| Crystal | Space group | System | Functional | E_strained − E_unstrained [meV/atom] | σ_uniaxial (tensile > 0) [GPa] |
|---|---|---|---|---|---|
| trigonal B3As2Sb | P3m1, #156 | -1.6% [0001] uniaxial strain | MACE-MPA-0 (machine-learned potential) | 2.735 | -3.560 |